Calculated properties

crystal; symmetry; case; functional; remark; result
o-HfO₂; Pca2₁; nitrogen-on-oxygen substitution, on the O site with 4 Hf neighbours at a mean 2.18 Å, net spin 0 μB at charge +5 and 1 μB at charge +4, in a metastable form at charge +4; DFT (r2SCAN); "it has rearranged away from the named sites; one charge is never the lowest (negative U); an unsure charge correction; one vibration describes it poorly; a lower structure may be missing; such values missed their lab check"; "effective phonon energy (charge +5, along the +5/+4 configuration coordinate) 50 meV; Huang Rhys factor (charge +4, from the geometry of charge +5) 120; effective phonon energy (charge +4, along the +5/+4 configuration coordinate) 34 meV"
HfZrO₄; Pc; vacancy–yttrium defect pair (V_O–Y_Zr), on the O site with 1 Hf + 2 Zr neighbours at a mean 2.11 Å, net spin 1 μB at charge +2 and 0 μB at charge +1; hybrid DFT (HSE06); such values missed their lab check; "effective phonon energy (charge +2, along the +2/+1 configuration coordinate) 27 meV; relaxation energy (charge +1, from the geometry of charge +2) 1.48 eV; Huang Rhys factor (charge +1, from the geometry of charge +2) 42; effective phonon energy (charge +1, along the +2/+1 configuration coordinate) 31 meV; emission width at 0 K (electron capture at charge +2) 0.61 eV"